{"formula": "unpassivated a-InGaZnO4 surface", "case": "reaction SiH(NMe2)3 → SiH(NMe2)2* + NMe2* (dissociative adsorption), lateral cell size 1.16 nm²", "xc": "r²SCAN+rVV10", "remark": "one patch of a glass that a learned potential made; charges from the smooth valence density", "AIM charge of the reacting In atom in the transition structure [e]": 1.81, "AIM charge of the reacting O atom in the transition structure [e]": -1.45, "AIM charge of the reacting Si atom in the transition structure [e]": 2.95, "AIM charge of the reacting N atom in the transition structure [e]": -1.21}